With r²SCAN ΔSCF, we obtain for a Zn atom (neighbours O at 1.88, 2.02 and 2.22 Å; H at 1.60 Å; nearest metal Zn at 2.92 Å; 1.6 Å from the defect) at interstitial H (charge -1; as H on metal; nearest metals Zn at 1.6 Å, Zn at 2.6 Å, Ga at 2.7 Å, Zn at 3.1 Å and In at 3.1 Å) in a-InGaZnO₄ (low density, 5.24 g/cc) (remark: not checked against measurements; a learned potential made the glass; usually not the lowest form at this charge; without the cell's charged background, about 0.2 eV higher per unit of positive charge) a zinc 2p core-level binding energy minus its mean value in the film without defects of -0.34 eV.